NiZnSb (F-43m) was studied in r2SCAN meta-GGA, where its intraband plasma frequency Ωp equals 6.8 eV, its rms Fermi velocity √⟨v_F²⟩ equals 0.91 ×10⁶ m/s, its D(EF) including both spins equals 0.36 per eV per atom, its λ equals 0.32, its transport electron-phonon coupling constant equals 0.31 and its phonon energy at 50% of the integrated transport EPC strength λtr equals 16 meV.
shandite-type Rh3Pb2Se2 was studied in r2SCAN meta-GGA, where its V/N equals 20.1 Å3/atom.
Within r2SCAN meta-GGA, RbBi(SCN)4 (P2_12_12) (remark: signs depend on the cell's orientation) is found to have an electro-optic tensor element r63 of -8.59 pm/V, an electro-optic tensor element r52 of -7.81 pm/V and an electro-optic tensor element r41 of -3.30 pm/V.
Na4NpO5 (I4/m) (at 600 K) was studied in r2SCAN meta-GGA, where its third- to second-order force ratio F3/F2 in percent at classical thermal displacements equals 22, its 100 × τ_4ph⁻¹/τ_total⁻¹ for heat-carrying modes equals 24 and its off-diagonal contribution to lattice thermal conductivity in percent equals 15.